Task: estimate the PBEsol result for a neutral Ga vacancy (site 4 of 5) in a sheet of InGa5TeSe5 (36-atom cell) (remark: doubtful).
Answer: workfunction 5.36 eV

Task: estimate the r2SCAN result for the YAgSn (10-10) surface in P63mc (thickness t = 12.1 Å).
Answer: workfunction 4.52 eV

Task: estimate the PBEsol result for a (010) film of Nb2C (about 8 Å thick, with titanium in place of the outermost niobium).
Answer: workfunction 3.37 eV

Q: What does r2SCAN give for the HfNbCSn (11-20) surface in P-3m1 (thickness t = 4.9 Å)?
A: The workfunction is 3.55 eV.

Task: estimate the PBEsol result for a neutral missing C atom (VC) in a sheet of CoC4N2H4Cl2 (26-atom supercell) (remark: doubtful).
Answer: workfunction 4.32 eV

Task: estimate the N12 result for the Pt3Cu (10-10) surface in R-3m (thickness t = 4.7 Å).
Answer: workfunction 5.31 eV

Task: estimate the HSE06 result for the (100) surface of V5Cr in Cmmm (4.1 Å film).
Answer: workfunction 4.52 eV

Q: What does HSEsol give for the BaAg2GaGe (100) surface in P4/nmm (thickness t = 9.1 Å)?
A: The workfunction is 3.59 eV.

Q: What does HSE06 give for a (001) film of InSn2 (about 7 Å thick, with lead in place of the outermost tin)?
A: The workfunction is 3.63 eV.

Task: estimate the r2SCAN+D3(BJ) result for the (010) surface of Mg8Ag2In in Imm2 (21.3 Å film) (remark: doubtful).
Answer: workfunction 3.79 eV

Task: estimate the HSE06 result for the La2RuPd (110) surface in Fm-3m (thickness t = 10.1 Å).
Answer: workfunction 2.84 eV

Q: What does r2SCAN give for the CoIn2 (010) surface in Fddd (thickness t = 4.7 Å) (remark: doubtful)?
A: The workfunction is 4.22 eV.

Q: What does r2SCAN give for the KBiTe2 (10-10) surface in R-3m (thickness t = 5.2 Å)?
A: The workfunction is 4.81 eV.

Task: estimate the vdW-DF-cx result for the TiAu2Zn2 (110) surface in Cmcm (thickness t = 8.2 Å).
Answer: workfunction 3.91 eV

Task: estimate the BEEF-vdW result for the (001) surface of SrCaInN in Cmcm (9.9 Å film).
Answer: workfunction 3.34 eV

Task: estimate the PBEsol result for the CoPt4 (10-11) surface in R-3m (thickness t = 7.1 Å).
Answer: workfunction 5.62 eV

Task: estimate the PBEsol result for the WMo2Si6 (001) surface in Fmmm (thickness t = 6.8 Å).
Answer: workfunction 4.31 eV

Q: What does v2-sregTM give for the NbIr2 (001) surface in I41/amd (thickness t = 18.0 Å)?
A: The workfunction is 4.94 eV.

Task: estimate the PBEsol result for the hexagonal close-packed Ba (0001) surface (thickness t = 7.1 Å).
Answer: workfunction 2.42 eV
In the lab, Ba (bcc, Im-3m) shows a work function of 2.5 eV (photoelectric).

Q: What does LDA give for a S atom occupying a Cl lattice site (S(Cl)) (site 3 of 3) in a sheet of VNICl3 (x_S = 16.7%) (remark: doubtful)?
A: The workfunction is 6.49 eV.

Task: estimate the BEEF-vdW result for the Pt7Ni4 (100) surface in P-1 (thickness t = 4.5 Å).
Answer: workfunction 5.65 eV

Q: What does PBEsol give for the Pt2AuCu (11-20) surface in P63/mmc (thickness t = 6.9 Å)?
A: The workfunction is 4.96 eV.

Task: estimate the PBEsol result for the Ta2Nb (100) surface in I4/mmm (thickness t = 6.6 Å).
Answer: workfunction 4.06 eV

Task: estimate the vdW-DF3-opt1 result for the (010) surface of Nb8Ir in Fmmm (9.7 Å film).
Answer: workfunction 4.16 eV

Task: estimate the r2SCAN result for the SrRuNiSi2 (100) surface in I-4m2 (thickness t = 6.0 Å).
Answer: workfunction 3.81 eV

Task: estimate the r2SCAN result for the MgSc4PdCu2 (11-20) surface in R-3m (thickness t = 7.0 Å).
Answer: workfunction 3.67 eV

Task: estimate the PBEsol result for the ScAuAg (110) surface in P4/mmm (thickness t = 5.0 Å).
Answer: workfunction 4.00 eV

Q: What does r2SCAN give for the PdZn5 (10-10) surface in P-62m (thickness t = 8.2 Å)?
A: The workfunction is 3.93 eV.

Q: What does PBEsol give for the Sc7Co2Se2 (010) surface in Imm2 (thickness t = 20.7 Å)?
A: The workfunction is 3.84 eV.

Q: What does HISS give for the Pd2Cu (110) surface in I4/mmm (thickness t = 9.6 Å)?
A: The workfunction is 5.04 eV.

Task: estimate the HSE06 result for the TaMoSi2C4 (11-20) surface in P3m1 (thickness t = 4.7 Å).
Answer: workfunction 4.79 eV

Task: estimate the HSE06 result for the (110) surface of TiIrZnGa in F-43m (8.6 Å film) (remark: doubtful).
Answer: workfunction 4.57 eV